Computed values

PBEsol ΔSCF on r2SCAN+rVV10 geometries gives a surface Pt atom (bonded to 9 Pt, and to N of the adsorbate; 0.2 Å above the adsorbate-free surface's top heavy atom) beside intact adsorbed SiMe3(NMe2) on pristine Pt(111) (surface coverage 0.94 nm⁻²) (remark: its lab check passed, but had no case like this) a BE(Pt 4f7/2) relative to the Fermi edge with single-line experimental calibration of 71.06 eV and a binding energy offset of the platinum 4f7/2 photoemission peak from the substrate's own peak of -0.01 eV.